Crystal & Space group & Method & Mean Bader effective charge Q_B of Sr [e] & Mean Bader effective charge Q_B of Ir [e] & Mean Bader effective charge Q_B of Pt [e] & Mean Bader effective charge Q_B of Sn [e] \\
\hline
orthorhombic Sr2IrPtSn4 & Amm2 & r²SCAN & 1.37 & -1.49 & -1.47 & 0.05 \\